Calculated properties

rev-vdW-DF2 predicts that an ordered monolayer of the carboxylic acid C12H24O3 (R-COOH → RCOO* + H*, R = 11-hydroxyundecyl, H* on a surface anion) on clean monoclinic ZrO2(-111) (Γ = 2.25 molecules nm⁻², 1/cell) (remark: this kind of calculation missed its lab check; such tilts were far too large) has a cant angle of the chains from the surface normal of 66 deg.